- tetragonal CrAlZnS$_{4}$ (P4$_{1}$22): hybrid DFT (HSE06) computed band gap 2.9 eV
- orthorhombic Hf$_{3}$O (Cmmm): DFT (r2SCAN) volume 17 Å³/atom